Computed values

According to HSE06 on r²SCAN geometries, an O atom (neighbours Ga at 1.90 Å (which has 4 O), Ga at 1.96 Å (4 O), Zn at 1.99 Å (3 O), Zn at 2.19 Å (4 O); 2.9 Å from the defect) at an O vacancy with one H 2.5 Å away (charge 0; as H on metal; the missing O was bonded to 1 Ga and 2 Zn; the metals nearest to the vacant site are Ga at 1.6 Å, Zn at 1.7 Å, Zn at 2.3 Å, Ga at 3.2 Å and Ga at 3.4 Å) in amorphous ternary oxide containing gallium and zinc in a mole ratio of 1 to 1 (remark: not checked against measurements; a learned potential made the glass; this form is never the stable one in HSE06) has an isotropic ¹⁷O hyperfine coupling of -31.7 MHz, a principal ¹⁷O hyperfine value (smallest in size) of -23.3 MHz, a principal ¹⁷O hyperfine value (middle in size) of -23.8 MHz and a principal ¹⁷O hyperfine value (largest in size) of -47.9 MHz. According to r²SCAN, an O atom (neighbours Zn at 2.02 Å (which has 4 O), In at 2.07 Å (6 O), Zn at 2.14 Å (5 O), In at 2.18 Å (4 O); 5.28 Å from the defect) at an O vacancy holding one H (charge 0; as H on metal; the missing O was bonded to 2 Ga and 1 Zn; nearest metals Ga at 1.7 Å, Zn at 2.0 Å, Ga at 2.3 Å, Zn at 3.0 Å and Zn at 3.4 Å) in reduced-density amorphous InGaZnO4 (ρ = 5.24 g cm⁻³) (remark: not checked against measurements; a learned potential made the glass; it may ionize in a larger cell; this form is never the stable one in HSE06) has an isotropic ¹⁷O hyperfine coupling of -67.0 MHz, a principal ¹⁷O hyperfine value (smallest in size) of -52.8 MHz, a principal ¹⁷O hyperfine value (middle in size) of -52.9 MHz and a principal ¹⁷O hyperfine value (largest in size) of -95.2 MHz.